Simulation summary

## Cs2SiSb2 [C2/c]
r2SCAN+rVV10 results
crystal density: 4.37 g/cm^3
cohesive energy of the solid: 2.84 eV atom⁻¹

## BaScGe [I4/mmm, No. 139]
r²SCAN results
crystal density: 4.63 g/cm^3
cohesive energy of the solid: 3.98 eV atom⁻¹
density of states at the Fermi level: 0.227 per eV per atom

## CsMgP [P4/nmm, No. 129]
r²SCAN results
crystal density: 3.56 g/cm^3
decomposition energy (negative if stable): -145 meV/atom
cohesive energy of the solid: 2.71 eV atom⁻¹

## RhPt<sub>3</sub>P<sub>8</sub> [R-3, No. 148]
r²SCAN results
crystal density: 8.33 g/cm^3
cohesive energy of the solid: 4.87 eV atom⁻¹
density of states at the Fermi level: 0.378 per eV per atom